First-principles data

We ran r2SCAN on LaAg6Ga2 (space group P4/mmm) and found that its energy width ΔE of the hyperbolic window is 0.00 eV and its average interband ε₂ between 800 and 2500 nm is 48.